cubic IrLiSnTi [No. 216] was studied in AM05, where its volume equals 15.2 A^3/atom.